r2SCAN+U run on Ni7O8 (No. 12) finished: calculated VBM–CBM gap = 0.11 eV
PBEsol run on EuB2O3F2 (No. 157) finished: Hubbard-I f-to-conduction-band excitation energy = 4.2 eV
DD-r2SCANH with spin-orbit coupling run on Ba2VO3N (Pnma) finished: calculated VBM–CBM gap = 5.37 eV
r2SCAN+rVV10 run on MnCrO3(OH) (No. 4) finished: atomic volume = 8.3 Å³ per atom